Computed values

r2SCAN run on wurtzite zinc(II) oxide (P6₃mc), substitutional Se on the O site (SeO) (remark: this charge state isn't settled) finished: nearest-neighbour distance d_NN of Se (neighbour: Zn), charge +1 = 2.34 Å, Se dopant offset from the lattice site at q = +1 = 0.08 Å